Simulation summary

## ordered Ba₀.₅Sr₀.₅F₂ (#166)
DFT (PBE) results
Voigt–Reuss–Hill shear modulus: 26.10 GPa
VRH-averaged elastic modulus E: 68.21 GPa
c11: 90.17 GPa
c12: 42.35 GPa
c13: 42.40 GPa

## ferroelectric LiNbO₃ (#161)
DFT (PBE) results
calculated band gap: 3.44 eV
experiment: optical gap = 3.68 eV (direct, stoichiometric composition)

## rhombohedral Sb2Se3 (R-3m), sheet, 3 layers
r2SCAN+D4 results
electron affinity (EA): 4.88 eV
experiment: Sb2Se3 (Pnma): electron affinity = 4.15 eV

## paramelaconite (Cu₄O₃), neutral Cu vacancy (V_Cu) (2-fold site), supercell size: 28 atoms
DFT (PBE) results
D(E) averaged from about 0.4 eV below to about 0.4 eV above E_F: 0.456 states/eV per atom
spin polarization P close to the Fermi level: 5.19 %
largest single-site spin moment (m_max): 0.414 Bohr magnetons

## Al2 As2 In3 P3 (#160), (11-20) slab, 8.3 Å slab
DFT-LDA results
ionisation energy: 5.42 eV

## In3 P2 Sb1 (#119), (100) slab, 8.6 Å slab
PET-OMat-S (machine-learned potential) results
γ_surf: 0.44 J m-2

## Li2 Pb1 Sn1 (#225)
PET-OMat-S (machine-learned potential) results
E_f: -0.32 eV per atom

## Co1 Ge1 Ni1 Si1 (#4), (100) slab, 9.0 Å slab
revPBE results
calculated band gap: 0.00 eV